At the DFT-r2SCAN level, Pd3ScLa2Ge4 [P-4m2] shows a modulus of rigidity of 39.2 GPa, a Young's modulus (Y) of 104 GPa, a lateral contraction ratio ν of 0.33, a crystal density of 7.58 g/cm³, a hydrostatic bulk modulus of 104 GPa and a universal anisotropy index (5G_V/G_R + K_V/K_R − 6) of 0.25. At the DFT-r2SCAN level, GaIn2Ni2 [Immm] shows a modulus of rigidity of 51.3 GPa, a Young's modulus (Y) of 134 GPa, a lateral contraction ratio ν of 0.31, a crystal density of 8.68 g/cm³, a hydrostatic bulk modulus of 114 GPa and a universal anisotropy index (5G_V/G_R + K_V/K_R − 6) of 0.24. According to DFT-r2SCAN, Mn5NiS8 [F-43m] has a modulus of rigidity of 26.7 GPa, a Young's modulus (Y) of 71.6 GPa, a lateral contraction ratio ν of 0.34, a crystal density of 3.94 g/cm³, a hydrostatic bulk modulus of 73.8 GPa and a universal anisotropy index (5G_V/G_R + K_V/K_R − 6) of 1.2. At the DFT-r2SCAN level, CrZr2Se4 [C2/m] shows a modulus of rigidity of 38.1 GPa, a Young's modulus (Y) of 93.9 GPa, a lateral contraction ratio ν of 0.23, a crystal density of 5.89 g/cm³, a hydrostatic bulk modulus of 57.6 GPa and a universal anisotropy index (5G_V/G_R + K_V/K_R − 6) of 0.35. At the DFT-r2SCAN level, Y3Al2Sn4 [C2/m] shows a modulus of rigidity of 35.0 GPa, a Young's modulus (Y) of 87.8 GPa, a lateral contraction ratio ν of 0.26, a crystal density of 5.76 g/cm³, a hydrostatic bulk modulus of 58.5 GPa and a universal anisotropy index (5G_V/G_R + K_V/K_R − 6) of 1.0. According to r2SCAN+rVV10, La2Te [I4/mmm] has a modulus of rigidity of 28.6 GPa, a Young's modulus (Y) of 73.7 GPa, a lateral contraction ratio ν of 0.29, a crystal density of 7.07 g/cm³, a hydrostatic bulk modulus of 58.3 GPa and a universal anisotropy index (5G_V/G_R + K_V/K_R − 6) of 0.62. At the DFT-r2SCAN level, Zn3AgSc2 [Pmm2] shows a modulus of rigidity of 45.2 GPa, a Young's modulus (Y) of 115 GPa, a lateral contraction ratio ν of 0.28, a crystal density of 6.17 g/cm³, a hydrostatic bulk modulus of 83.4 GPa and a universal anisotropy index (5G_V/G_R + K_V/K_R − 6) of 0.37. At the DFT-r2SCAN level, Nb7B6C3 [Cmmm] shows a modulus of rigidity of 214 GPa, a Young's modulus (Y) of 517 GPa, a lateral contraction ratio ν of 0.21, a crystal density of 7.39 g/cm³, a hydrostatic bulk modulus of 296 GPa and a universal anisotropy index (5G_V/G_R + K_V/K_R − 6) of 0.10.